DFT results

Task: estimate the DFT (PBE) result for hexagonal CuAg2Co [P-6m2, #187] (biaxial ε_∥ = +0.5%, (0001) plane).
Answer: lattice strain perpendicular to the (0001) planes -0.400 %

Task: estimate the PBE+D3(BJ) result for VSSe [P3m1] (+0.8% biaxial strain in the (0001) plane).
Answer: lattice strain perpendicular to the (0001) planes -0.628 %

Task: estimate the DFT (PBE) result for Mg2CdZn3O6 [P3m1] (+3% biaxial strain in the (0001) plane).
Answer: lattice strain perpendicular to the (0001) planes -3.210 %

Q: What does DFT (PBEsol) give for wurtzite gallium nitride (biaxial ε_∥ = +0.5%, (0001) plane)?
A: The lattice strain perpendicular to the (0001) planes is -0.238 %.

Task: estimate the PBE+D3(BJ) result for hexagonal Mo2SSe3 [P-6m2, #187] (biaxial ε_∥ = -0.75%, (0001) plane).
Answer: lattice strain perpendicular to the (0001) planes 0.288 %

Task: estimate the DFT (PBE) result for HfZr2N3 [P-3m1] (+2% biaxial strain in the (0001) plane).
Answer: lattice strain perpendicular to the (0001) planes -1.684 %

Q: What does DFT (PBEsol) give for karelianite (vanadium sesquioxide) (biaxial ε_∥ = +1.5%, (0001) plane)?
A: The lattice strain perpendicular to the (0001) planes is -1.455 %.

Task: estimate the DFT (PBEsol) result for trigonal ZnMnO2 [P3m1, #156] (biaxial ε_∥ = +1.5%, (0001) plane).
Answer: lattice strain perpendicular to the (0001) planes -1.841 %